Simulation summary

TaSn2 in Fddd, (100) surface, 8.4 Å film by optPBE-vdW => work function Φ 4.31 eV
LaMnRuP2 in I-4m2, (100) surface, 4.0 Å film by PBEsol+SOC (remark: doubtful) => work function Φ 3.81 eV
Ti2Rh3Cu, (10-10)-oriented slab, thickness ≈ 7 Å, indexed as {211} in the underlying cubic cell, Au substituted for the outermost Cu by r²SCAN => work function Φ 4.20 eV
MnSbTe, neutral Sb vacancy in a sheet, 36-atom cell by HSE (remark: doubtful) => work function Φ 4.40 eV
Nb4N5(110) surface in I4/m, 4.8 Å thick film by r²SCAN => work function Φ 3.45 eV
VP2S6 in R3, sheet, 2 layers by rVV10 => work function Φ 5.89 eV
Sn3S4Se2, Se-site As in a sheet, x_As = 16.7% by rSCAN (remark: doubtful) => work function Φ 6.34 eV
Sc2GeS in R-3m, (10-10) surface, 4.3 Å film by HSE => work function Φ 3.46 eV
RuIr5(100) surface in Cmmm, 3.8 Å thick film by HSE => work function Φ 5.69 eV
TaCuZn2, (110)-oriented slab, thickness of about 8 Å, with substitution of the outermost Cu by Ni by GGA-PBEsol => work function Φ 4.44 eV
TaMoSe4 in Pmma, sheet, 4 layers by OFR2 => work function Φ 5.47 eV
Sr4RhPt(001) surface in C2/c, 5.6 Å thick film by vdW-DF2 => work function Φ 2.72 eV
Hf2Ni2AlSb in I-42d, (010) surface, 10.5 Å film by EV93 => work function Φ 3.53 eV
TiWNi2Si2(010) surface in P21/m, 3.6 Å thick film by r²SCAN => work function Φ 4.58 eV
cobalt(II) telluride (CoTe) in P4/nmm, two-dimensional crystal, number of layers: 4 by LDA => work function Φ 4.33 eV
PdNi4, (100)-oriented slab, thickness ≈ 7 Å, indexed as {211} in the underlying cubic cell, Co substituted for the outermost Ni by WC => work function Φ 4.50 eV